DFT results

At the r2SCAN meta-GGA level, the O 1s core level of Sr2FeO3Br (P4/nmm) (reference: IrO2, in space group 136) shows a binding energy with respect to the top of the valence band of 528.43 eV, a core-level shift (CLS) of -1.57 eV, a core-level binding energy shift due to initial-state effects of -2.69 eV and a core-level shift due to final-state effects of 1.12 eV. At the r2SCAN+rVV10 level, SrCaZnSb2 (Cmc21) shows a vibrational free energy at 50 K of 22 meV/atom, a vibrational free energy at 100 K of 16 meV/atom, a vibrational free energy at 200 K of -10 meV/atom, a vibrational free energy at 298 K of -47 meV/atom, a vibrational free energy at 600 K of -205 meV/atom and a vibrational free energy at 1000 K of -474 meV/atom.